## PuNp₂K₃S₆ (space group C2/m), 237Np Mössbauer spectrum
r2SCAN+rVV10 results
Np isomer shift relative to NpAl₂: 21 mm/s

## ZrNp₃Cs₃S₈ (space group R3̄m), 237Np Mössbauer spectrum
r2SCAN+rVV10 results
Np isomer shift relative to NpAl₂: 20 mm/s

## NpZnSr₂S₅ (space group Cmc2₁), 237Np Mössbauer spectrum
r2SCAN results
Np isomer shift relative to NpAl₂: -3 mm/s

## K2Na2NpS4 (space group C2/m), 237Np Mössbauer spectrum
r2SCAN+rVV10 results
Np isomer shift relative to NpAl₂: -2 mm/s